DFT results

crystal  space group  case  observed  method  remark  result
Au<sub>2</sub>Rb<sub>6</sub>OBr<sub>2</sub>  No. 12  -  -  r2SCAN+rVV10  -  zz component of the Au electric-field-gradient tensor in its principal axis system -2.56 ×10²¹ V/m²; quadrupole asymmetry parameter for gold 0.03; unsigned quadrupole coupling constant (QCC) of Au 33.9 MHz; frequency of the uppermost Au NQR line 17.0 MHz
PdIr<sub>2</sub>Mg<sub>3</sub>Y<sub>3</sub>  No. 189  193Ir Mössbauer spectrum  -  r2SCAN  -  quadrupole splitting (QS) at the Ir site 2.61 mm/s; zz component of the Ir electric-field-gradient tensor in its principal axis system 16.9 ×10²¹ V/m²; quadrupole asymmetry parameter for iridium 0.00
Co<sub>6</sub>La<sub>12</sub>Si  No. 204  -  -  r2SCAN+SOC  -  magnetic anisotropy constant K 0.056 MJ/m³; magnetocrystalline energy 0.030 meV per magnetic atom
Al<sub>3</sub>MnNb<sub>12</sub>  No. 47  -  -  r2SCAN+SOC  -  magnetic anisotropy constant K 0.029 MJ/m³; magnetocrystalline energy 0.050 meV per magnetic atom
CaP<sub>2</sub>  No. 14  -  -  r2SCAN+SOC  The undoped crystal's own electrons and holes change the coefficient by 10 μV/K or more up to 10¹⁸ per cm³ at 900 K, and the second set's often at heavier doping and lower temperature too. Those values hang on the gap, and on giving electrons and holes the same relaxation time. r2SCAN usually makes a gap too narrow. HSE06 gives these bands a gap of 1.52 eV  σ/τ at zero doping and T = 600 K 0.00018 ×10¹⁸ per Ω m s; σ/τ at zero doping and T = 900 K 0.011 ×10¹⁸ per Ω m s
Cs2UTe3  C2/m  -  -  r2SCAN+rVV10  -  calculated electronic band gap E<sub>g</sub> with SOC included 0.42 eV
Cm  No. 225  -  -  r2SCAN  -  lowest plasmon energy 12.06 eV
MoV<sub>2</sub>TiO<sub>6</sub>  No. 146  -  -  r2SCAN+U  -  rms vibrational amplitude of titanium along a single axis at T = 0 K 0.039 angstrom; rms vibrational amplitude of vanadium along a single axis at T = 0 K 0.039 angstrom; rms vibrational amplitude of molybdenum along a single axis at T = 0 K 0.032 angstrom; rms vibrational amplitude of oxygen along a single axis at T = 0 K 0.053 angstrom
Zn<sub>4</sub>Pt<sub>2</sub>Ca  No. 136  -  -  r2SCAN  -  zz component of the Pt electric-field-gradient tensor in its principal axis system 29.1 ×10²¹ V/m²; quadrupole asymmetry parameter for platinum 0.27
marcasite FeTe2  Pnnm  -  -  HSE06+SOC  -  intrinsic Seebeck coefficient at 600 K 519 μV/K; intrinsic Seebeck coefficient at 900 K 373 μV/K
BaBF<sub>10</sub>P  No. 189  electrons in the conduction band  -  r2SCAN+SOC  -  S at carrier concentration 1e+21 cm⁻³ and T = 300 K -10 μV/K
Cu<sub>2</sub>LaSr  No. 160  -  -  r2SCAN+rVV10  -  zz component of the Sr electric-field-gradient tensor in its principal axis system -2.02 ×10²¹ V/m²; quadrupole asymmetry parameter for strontium 0.00; unsigned quadrupole coupling constant (QCC) of Sr 14.9 MHz; frequency of the uppermost Sr NQR line 2.48 MHz; zz component of the La electric-field-gradient tensor in its principal axis system 3.65 ×10²¹ V/m²; quadrupole asymmetry parameter for lanthanum 0.00
PbInBaH  No. 156  -  -  r2SCAN+rVV10  -  density of states at the Fermi energy including spin-orbit interaction 0.004 per eV per atom
AlGaCu<sub>2</sub>Se<sub>4</sub>  No. 121  hydrogen in an interstitial position (H<sub>i</sub>)  -  HSE06  -  charge-state transition level (+1/−1) referenced to the VBM 0.77 eV; charge-state transition level (+1/−1) under the CBM 0.60 eV
C18H14AuCl2PSe  P-1  -  -  r2SCAN+rVV10  -  zz component of the Au electric-field-gradient tensor in its principal axis system 21.7 ×10²¹ V/m²; quadrupole asymmetry parameter for gold 0.69; unsigned quadrupole coupling constant (QCC) of Au 288 MHz; frequency of the uppermost Au NQR line 155 MHz
BiTaO<sub>4</sub>(010) (Pnna) with a K<sub>2</sub>Se(110) (Fm-3m) overlayer  -  -  -  r2SCAN+rVV10 with HSE06 band edges  this method missed its lab check  conduction-band offset (K<sub>2</sub>Se minus BiTaO<sub>4</sub>) 0.77 eV
NiAl(110) on top of Mo<sub>2</sub>C(101)  -  -  -  r2SCAN+rVV10  -  ideal work of separation 3.14 J/m²; min(W<sub>sep</sub>, 2γ_metal) 3.14 J/m²; Young contact angle θ<sub>Y</sub> 43 deg
C15 Cu<sub>2</sub>Mg  -  -  bulk modulus 88 GPa  PBE+D3  -  bulk modulus 107 GPa
AuAsSe  No. 14  197Au Mössbauer spectrum  -  r2SCAN+rVV10  -  quadrupole splitting (QS) at the Au site 3.07 mm/s; zz component of the Au electric-field-gradient tensor in its principal axis system 28.7 ×10²¹ V/m²; quadrupole asymmetry parameter for gold 0.20
Ca<sub>3</sub>BO<sub>3</sub>P  No. 194  electrons in the conduction band  -  HSE06+SOC  -  S at carrier concentration 1e+18 cm⁻³ and T = 300 K -356 μV/K; S at carrier concentration 1e+19 cm⁻³ and T = 300 K -175 μV/K; S at carrier concentration 1e+20 cm⁻³ and T = 300 K -102 μV/K; S at carrier concentration 1e+21 cm⁻³ and T = 300 K -61 μV/K
Ga<sub>9</sub>Pt<sub>2</sub>Tb<sub>3</sub>  No. 71  -  -  r2SCAN  -  zz component of the Pt electric-field-gradient tensor in its principal axis system -1.02 ×10²¹ V/m²; quadrupole asymmetry parameter for platinum 0.43
ZnPt<sub>4</sub>La  No. 65  -  -  r2SCAN  -  width of the hyperbolic frequency range 0.00 eV
FeRuO4  I41md  -  -  r2SCAN+U  -  298 K rms displacement ⟨u_c²⟩^(1/2) of iron atoms 0.059 angstrom; root mean square atomic displacement (Fe, ⊥ c, 298 K) 0.071 angstrom; 298 K rms displacement ⟨u_c²⟩^(1/2) of ruthenium atoms 0.049 angstrom; root mean square atomic displacement (Ru, ⊥ c, 298 K) 0.055 angstrom; 298 K rms displacement ⟨u_c²⟩^(1/2) of oxygen atoms 0.065 angstrom; root mean square atomic displacement (O, ⊥ c, 298 K) 0.076 angstrom
Au<sub>2</sub>F  No. 5  -  -  r2SCAN  -  VLT (10 nm film) 50 %
ZnCo<sub>2</sub>ZrY  No. 44  -  -  r2SCAN+SOC  -  magnetic anisotropy constant K 0.20 MJ/m³; magnetocrystalline energy 0.052 meV per magnetic atom
ZnRuMn<sub>2</sub>N  No. 123  -  -  r2SCAN+SOC  -  manganese orbital moment m<sub>orb</sub> for S ∥ c 0.017 μB; m<sub>orb</sub>(Mn) for M ∥ a 0.015 μB
SnIr<sub>2</sub>Sr<sub>2</sub>  No. 15  193Ir Mössbauer spectrum  -  r2SCAN  -  quadrupole splitting (QS) at the Ir site -1.76 mm/s; zz component of the Ir electric-field-gradient tensor in its principal axis system -10.2 ×10²¹ V/m²; quadrupole asymmetry parameter for iridium 0.87
monoclinic ZrO<sub>2</sub>  No. 14  calcium–nitrogen complex (Ca<sub>Zr</sub>–N<sub>O</sub>)  -  HSE06  the host may rearrange around Ca_Zr–N_O(0)  magnetic moment (q = 0) 1 μB
Hg<sub>2</sub>CaCs<sub>3</sub>Br<sub>9</sub>  No. 164  -  -  r2SCAN+rVV10  -  zz component of the Hg electric-field-gradient tensor in its principal axis system -0.156 ×10²¹ V/m²; quadrupole asymmetry parameter for mercury 0.00
PdGdKO<sub>3</sub>  No. 12  -  -  r2SCAN+SOC  -  m<sub>L</sub>(Gd) with the spin axis along [0.02 0 1] 0.018 μB; Gd orbital moment for magnetization along the b axis 0.016 μB
spinel Cr<sub>2</sub>MnS<sub>4</sub>  -  neutral chromium vacancy (V<sub>Cr</sub>), Cr-rich limit  -  r2SCAN  -  formation energy without structural relaxation 5.58 eV
TaGdNaKO<sub>5</sub>  No. 129  -  -  r2SCAN+SOC  -  gadolinium orbital moment m<sub>orb</sub> for S ∥ c 0.016 μB; m<sub>orb</sub>(Gd) for M ∥ a 0.017 μB